{"formula": "LaP₂Zr", "sg": "R3̄m", "xc": "r2SCAN", "rigidity modulus [GPa]": 64.3, "Young's modulus E [GPa]": 160, "Poisson's ratio (μ)": 0.25, "theoretical density [g/cm³]": 5.39, "hydrostatic bulk modulus [GPa]": 105, "universal anisotropy index (5G_V/G_R + K_V/K_R − 6)": 0.95}
{"formula": "ordered La₄As₂.₅P₀.₅", "sg": "I4̄", "xc": "r²SCAN+rVV10", "rigidity modulus [GPa]": 34.6, "Young's modulus E [GPa]": 88.9, "Poisson's ratio (μ)": 0.28, "theoretical density [g/cm³]": 6.58, "hydrostatic bulk modulus [GPa]": 68.7, "universal anisotropy index (5G_V/G_R + K_V/K_R − 6)": 0.22}